First-principles data

Q: What does DFT-PBEsol give for the (010) facet of NiFeB2 (No. 26) (11.7 Å thin film)?
A: The net magnetic moment μ is 0.2 Bohr magnetons per atom.

Task: estimate the DFT-r2SCAN result for a sheet of CrBiS2Br2 (No. 25) (2 layers thick).
Answer: net magnetic moment μ 0.5 Bohr magnetons per atom